DFT results

r2SCAN with a full core hole run on amorphous In-Ga-Zn oxide (In:Ga:Zn = 4:2:3), O atom (neighbours Zn at 1.98 Å (which has 4 O), Zn at 2.00 Å (4 O), In at 2.13 Å (6 O), Zn at 2.16 Å (5 O)), defect-free, quenched sample 4, 1 eV broadening, energy scale calibrated to ZnO's measured peak (remark: not checked against measurements; a learned potential made the glass) finished: O K-edge absorption cross section at the 1st of 3 peaks = 1.08 Mb, σ_peak (O K-edge, 2nd of 3 peaks) = 0.75 Mb, σ_peak (O K-edge XAS, peak 3 of 3) = 0.50 Mb
r2SCAN with half a core hole run on amorphous In-Ga-Zn-O (In:Ga:Zn = 5:1:6), O atom (neighbours In at 2.13 Å (which has 6 O), In at 2.20 Å (6 O), In at 2.25 Å (6 O), In at 2.30 Å (6 O)), quenched structure 3 without defects, reorganized into a lower-energy form, spectrum broadened by 1 eV, energy scale aligned using the measured ZnO peak (remark: not checked against measurements; a learned potential made the glass) finished: O K-edge absorption cross section at the 1st of 3 peaks = 1.14 Mb, σ_peak (O K-edge, 2nd of 3 peaks) = 0.80 Mb, σ_peak (O K-edge XAS, peak 3 of 3) = 1.03 Mb
r2SCAN with a full core hole run on a-InGaZnO4, O atom (neighbours Ga at 1.79 Å (which has 4 O), Zn at 1.90 Å (5 O), Zn at 2.05 Å (5 O)), quenched, defect-free, sample ID 3, 1 eV broadening applied, energy calibrant: measured ZnO peak (remark: not checked against measurements; a learned potential made the glass) finished: O K-edge absorption cross section at the 1st of 4 peaks = 0.92 Mb, σ_peak (O K-edge, 2nd of 4 peaks) = 0.71 Mb, σ_peak (O K-edge XAS, peak 3 of 4) = 0.44 Mb, photoabsorption cross-section σ at O K-edge peak 4 of 4 = 0.49 Mb
r2SCAN with half a core hole run on amorphous In-Ga-Zn-O (In:Ga:Zn = 2:1:1), O atom (neighbours Ga at 1.82 Å (which has 4 O), In at 2.19 Å (6 O), In at 2.34 Å (6 O), In at 2.35 Å (5 O)), quenched, defect-free, sample ID 4, 1 eV broadening applied, energy calibrant: measured ZnO peak (remark: not checked against measurements; a learned potential made the glass) finished: O K-edge absorption cross section at the 1st of 2 peaks = 1.15 Mb, σ_peak (O K-edge, 2nd of 2 peaks) = 0.85 Mb
r2SCAN with half a core hole run on amorphous In-Zn oxide (In:Zn = 1:3), O atom (neighbours Zn at 2.07 Å (which has 4 O), In at 2.14 Å (6 O), In at 2.18 Å (6 O), In at 2.18 Å (6 O)), defect-free, quenched sample 4, 1 eV broadening, energy scale calibrated to ZnO's measured peak (remark: not checked against measurements; a learned potential made the glass) finished: O K-edge absorption cross section at the 1st of 3 peaks = 1.30 Mb, σ_peak (O K-edge, 2nd of 3 peaks) = 0.97 Mb, σ_peak (O K-edge XAS, peak 3 of 3) = 0.88 Mb
r2SCAN with half a core hole run on a-Ga2O3, O atom (neighbours Ga at 1.82 Å (which has 4 O), Ga at 1.90 Å (5 O), Ga at 1.97 Å (5 O)), quenched, defect-free, sample ID 3, 1 eV broadening applied, energy calibrant: measured ZnO peak (remark: not checked against measurements; a learned potential made the glass) finished: O K-edge absorption cross section at the 1st of 3 peaks = 1.03 Mb, σ_peak (O K-edge, 2nd of 3 peaks) = 0.98 Mb, σ_peak (O K-edge XAS, peak 3 of 3) = 1.08 Mb
LAK with a full core hole on r2SCAN geometries run on amorphous In-Ga-Zn-O (In:Ga:Zn = 1:1:4), O atom (neighbours Zn at 1.96 Å (which has 4 O), In at 2.07 Å (5 O), In at 2.08 Å (5 O)), quenched, defect-free, sample ID 4, 1 eV broadening applied, energy calibrant: measured ZnO peak (remark: not checked against measurements; a learned potential made the glass) finished: O K-edge absorption cross section at the 1st of 4 peaks = 0.79 Mb, σ_peak (O K-edge, 2nd of 4 peaks) = 1.00 Mb, σ_peak (O K-edge XAS, peak 3 of 4) = 0.48 Mb, photoabsorption cross-section σ at O K-edge peak 4 of 4 = 0.38 Mb
r2SCAN with a full core hole run on amorphous In-Ga-Zn oxide (In:Ga:Zn = 1:3:6), O atom (neighbours Zn at 1.93 Å (which has 4 O), Zn at 1.99 Å (4 O), Ga at 2.06 Å (5 O), In at 2.12 Å (6 O)), defect-free, quenched sample 4, 1 eV broadening, energy scale calibrated to ZnO's measured peak (remark: not checked against measurements; a learned potential made the glass) finished: O K-edge absorption cross section at the 1st of 2 peaks = 1.00 Mb, σ_peak (O K-edge, 2nd of 2 peaks) = 0.91 Mb
r2SCAN with a full core hole run on amorphous In-Ga-Zn-O (In:Ga:Zn = 5:1:3), O atom (neighbours Zn at 2.02 Å (which has 4 O), Zn at 2.04 Å (4 O), In at 2.18 Å (5 O), In at 2.21 Å (6 O)), quenched, defect-free, sample ID 3, 1 eV broadening applied, energy calibrant: measured ZnO peak (remark: not checked against measurements; a learned potential made the glass) finished: O K-edge absorption cross section at the 1st of 5 peaks = 0.92 Mb, σ_peak (O K-edge, 2nd of 5 peaks) = 0.82 Mb, σ_peak (O K-edge XAS, peak 3 of 5) = 0.66 Mb, photoabsorption cross-section σ at O K-edge peak 4 of 5 = 0.47 Mb, photoabsorption cross-section σ at O K-edge peak 5 of 5 = 0.39 Mb
r2SCAN with half a core hole run on amorphous In-Ga-Zn-O (In:Ga:Zn = 2:1:2), O atom (neighbours Zn at 1.98 Å (which has 4 O), In at 2.05 Å (4 O), Zn at 2.10 Å (4 O), In at 2.12 Å (6 O)), quenched, defect-free, sample ID 2, 1 eV broadening applied, energy calibrant: measured ZnO peak (remark: not checked against measurements; a learned potential made the glass) finished: O K-edge absorption cross section at the 1st of 3 peaks = 1.08 Mb, σ_peak (O K-edge, 2nd of 3 peaks) = 0.65 Mb, σ_peak (O K-edge XAS, peak 3 of 3) = 0.95 Mb
r2SCAN with half a core hole run on amorphous In-Ga-Zn-O (In:Ga:Zn = 3:1:1), O atom (neighbours Ga at 1.89 Å (which has 4 O), Zn at 1.91 Å (5 O), In at 2.11 Å (5 O), In at 2.29 Å (5 O)), quenched, defect-free, sample ID 4, 1 eV broadening applied, energy calibrant: measured ZnO peak (remark: not checked against measurements; a learned potential made the glass) finished: oxygen K-shell absorption cross-section σ at the spectrum's only peak = 1.44 Mb
r2SCAN with a full core hole run on amorphous In-Ga-Zn oxide (In:Ga:Zn = 3:1:2), O atom (neighbours Ga at 1.83 Å (which has 4 O), Zn at 1.98 Å (4 O), In at 2.16 Å (5 O), In at 2.57 Å (5 O); 3.87 Å from the defect) at an O vacancy (charge +2; the missing O was bonded to 3 In and 1 Zn; nearest metals Zn at 1.9 Å, In at 2.3 Å, In at 2.4 Å, In at 2.6 Å and In at 3.4 Å), 1 eV broadening, energy scale calibrated to ZnO's measured peak (remark: not checked against measurements; a learned potential made the glass; includes a lasting rearrangement of the glass) finished: O K-edge absorption cross section at the 1st of 3 peaks = 0.90 Mb, σ_peak (O K-edge, 2nd of 3 peaks) = 0.88 Mb, σ_peak (O K-edge XAS, peak 3 of 3) = 0.58 Mb